Simulation summary

* CuW2N3 in P6_3/mmc: r2SCAN average volume per atom 10.8 A^3/atom
* MgAgGe in P4/nmm: r2SCAN density 6.00 g/cc, E_coh 2.90 eV atom⁻¹, N(EF) 0.293 per eV per atom